## tetragonal RbClF in I4/mmm
r²SCAN+rVV10 results
change of the mean refractive index with pressure: 17.69 10⁻³ per GPa
largest stress-optic coefficient: 33.7 per TPa
largest acousto-optic figure of merit for longitudinal sound: 16.32 10⁻¹⁵ s³/kg

## hexagonal Na₆ZnO₄ in P6₃mc
r2SCAN meta-GGA results
change of the mean refractive index with pressure: -5.05 10⁻³ per GPa
largest stress-optic coefficient: 3.01 per TPa
largest acousto-optic figure of merit for longitudinal sound: 1.61 10⁻¹⁵ s³/kg
largest Brillouin figure n⁷p²/ρv: 53.7 10⁻⁹ m² s/kg

## Cs2S2 in Immm
r²SCAN+rVV10 results
change of the mean refractive index with pressure: 43.71 10⁻³ per GPa
largest acousto-optic figure of merit for longitudinal sound: 88.77 10⁻¹⁵ s³/kg
largest Brillouin figure n⁷p²/ρv: 753.3 10⁻⁹ m² s/kg

## orthorhombic KICl₂ in Pnma
r²SCAN+rVV10 results
change of the mean refractive index with pressure: 65.85 10⁻³ per GPa
largest acousto-optic figure of merit for longitudinal sound: 189.35 10⁻¹⁵ s³/kg
largest Brillouin figure n⁷p²/ρv: 2723.6 10⁻⁹ m² s/kg

## tetragonal Na₂InGaTe₄ in I-4
r²SCAN+rVV10 results
change of the mean refractive index with pressure: 38.74 10⁻³ per GPa
largest acousto-optic figure of merit for longitudinal sound: 73.34 10⁻¹⁵ s³/kg
largest Brillouin figure n⁷p²/ρv: 755 10⁻⁹ m² s/kg

## orthorhombic CsBeH₃ in Immm
r²SCAN+rVV10 results
change of the mean refractive index with pressure: 35.56 10⁻³ per GPa
largest stress-optic coefficient: 18.2 per TPa
largest acousto-optic figure of merit for longitudinal sound: 26.69 10⁻¹⁵ s³/kg
largest Brillouin figure n⁷p²/ρv: 295.8 10⁻⁹ m² s/kg

## trigonal CaSn₂Br₆ in P-31m
r²SCAN+rVV10 results
change of the mean refractive index with pressure: 28.78 10⁻³ per GPa
largest stress-optic coefficient: 67.75 per TPa
largest acousto-optic figure of merit for longitudinal sound: 53.55 10⁻¹⁵ s³/kg
largest Brillouin figure n⁷p²/ρv: 1193 10⁻⁹ m² s/kg

## BaBeAlI7 in P1
r²SCAN+rVV10 results
change of the mean refractive index with pressure: 84.64 10⁻³ per GPa
largest acousto-optic figure of merit for longitudinal sound: 215.3 10⁻¹⁵ s³/kg
largest Brillouin figure n⁷p²/ρv: 1166.8 10⁻⁹ m² s/kg